According to HSE06+D3, AlGaSeS (P-3m1, No. 164) (remark: doubtful: the cells may differ in a second way, such as a distortion that only some of them made, so their differences needn't come from the stated change) has an average layer spacing d_avg of 8.096 Å.
According to HSE, a (010)-oriented surface of Pb6Se5Te (C2/m, No. 12) (13.1 Å thick) has a theoretical band gap Eg of 1.50 eV.
At the GGA-PBEsol level, a thin (100)-oriented layer of Ga3Ta5 (roughly 10 Å in thickness, outermost Ga sites occupied by In) shows a mean NN distance of 2.644 Å, a z_max − z_min of the atomic positions of 9.413 Å and a distance from a substituted site to the nearest host atom in the film of 2.789 Å.
According to r2SCAN+D3(BJ)-ATM, Rh3Mg3Ge (R-3m, No. 166) has a DOS near EF (about ±0.4 eV) of 0.203 states/eV per atom.
According to r²SCAN, LaRhPtAl2 (P4/nmm) has an enthalpy of formation of -1.14 eV atom⁻¹.
At the r2SCAN+rVV10 level, a neutral vacancy on the germanium sublattice (site 2 of 3) in Ge3Sb2Se3Te3 (P1, No. 1) (33-atom supercell) shows a DOS near EF (about ±0.4 eV) of 0.228 states/eV per atom.
According to TM, the (101) surface of Mg4Pd5Bi (P4/mmm) (9.5 Å film) (remark: doubtful: it includes the strain energy of another functional's geometry) has a surface energy of 1.56 J/m^2.
According to r2SCAN+D3(BJ), tellurium at the iodine position (next to 1 Bi, 4 I, 4 O and 4 Y) in a sheet of BiYO2I2 (1/8 substitution) (remark: doubtful) has a work function of 6.36 eV.
According to r²SCAN, SnInCu (F-43m, No. 216) has a theoretical band gap Eg of 0.00 eV.
According to HISS, a (100)-oriented surface of Mo4WNb2 (Fmm2, No. 42) (4.7 Å thick) has a theoretical band gap Eg of 0.00 eV.
According to GGA-PBEsol, arsenic at the phosphorus position in Fe2YGeP (I4mm, No. 107) (1/5 substitution) has a DOS near EF (about ±0.4 eV) of 0.703 states/eV per atom.
At the GGA-PBEsol level, NiPt2Cr (I-4m2, No. 119) shows a DOS near EF (about ±0.4 eV) of 1.197 states/eV per atom and a largest single-site spin moment (m_max) of 2.212 μ_B.
According to HSE06+D3, a 2D slab of AsO2 (arsenic dioxide) (Pnma, No. 62) (1 ML) has an ionization potential of 9.91 eV.
According to GGA-PBEsol, AlZn2Ca4 (R-3m, No. 166) has a DOS near EF (about ±0.4 eV) of 0.673 states/eV per atom.
According to r2SCAN0, NaBS2 (sodium metathioborate) (R-3c, No. 167) has a theoretical largest energy gap near the Fermi level of 4.575 eV and a theoretical energy separation between the highest filled and lowest empty states of 4.575 eV.
According to HSE12, a neutral vacancy on the aluminum sublattice (3-fold site) in Al3Pt (Cmcm, No. 63) (32-atom supercell) has a DOS near EF (about ±0.4 eV) of 0.257 states/eV per atom.